DFT results

crystal, space group, system, functional, γ_surf [J m-2]
CaMgTe2, R-3m, (10-14) surface, r2SCAN+rVV10, 0.4
Rb2GeCl4, Pnma, "(001) surface, another cut", r2SCAN+rVV10, 0.2